DFT results

With r²SCAN+rVV10, we obtain for a hole trapped by its own lattice distortion in TaOI2 (space group C2/m) an E_trap of 0.29 eV, an energy level above the valence band maximum of 0.84 eV, a structural distortion energy ΔE_dist of 0.55 eV and a hopping barrier of 0.16 eV.